Crystal	Space group	System	experiment	Method	Remark	Surface energy [J/m^2]
alpha-ThSi2-type LaSi2	I41/amd	(100) surface, 4.3 Å film	-	PBE	-	1.02
CoNiB₂	No. 11	(1 0 0) face, 7.4 Å film	-	PBE	doubtful: it includes the strain energy of another functional's geometry	2.72
Be₃ZnSTeSe₂	No. 8	(0 1 0) face, 7.6 Å film	-	PBE	-	0.47
InAlSb₂	No. 122	(1 1 0) face, 9.0 Å film	-	PET-OMat-S (machine-learned potential)	-	0.44
fluorite CdF₂	No. 225	(1 1 1) face, 12.7 Å film	-	PET-MAD-S 1.6 (machine-learned potential)	-	0.51
AlBN₂	No. 160	(11-20) face, 8.5 Å film	-	rSCAN	doubtful: it includes the strain energy of another functional's geometry	1.36
LiGaSe₂	No. 160	(11-20) face, 8.1 Å film	-	LDA	doubtful: it includes the strain energy of another functional's geometry	0.34
NbSiC₂	No. 160	(11-20) face, 8.0 Å film	-	PBE	-	1.69
PdSeS	No. 29	(1 0 0) face, 8.7 Å film	-	PBEsol	-	0.63
FePtGa2	P4/mmm	(110) surface, 4.2 Å film	-	LDA	doubtful: it includes the strain energy of another functional's geometry	1.67
Bi₄PO₄Cl	No. 12	(0 1 0) face, 7.8 Å film	-	SevenNet-l3i5 (machine-learned potential)	-	0.42
WN	No. 186	(10-10) face, 10.0 Å film	-	PBEsol	doubtful: the cells may differ in a second way, such as a distortion that only some of them made, so their differences needn't come from the stated change	1.38
W	Pm-3n	(001) surface, 5.7 Å film	W (Im-3m): mean surface energy 2.9 J/m² (crystal-vapor)	PBEsol	-	3.72
AlB₂	No. 191	(11-20) face, 6.0 Å film	-	PBE	-	2.16
L10 AuCu	No. 123	(1 1 0) face, 16.0 Å film	-	PBEsol	-	1.40
In3PAs2	P3m1	(11-20) surface, 4.3 Å film	-	PBE	doubtful: it includes the strain energy of another functional's geometry	0.38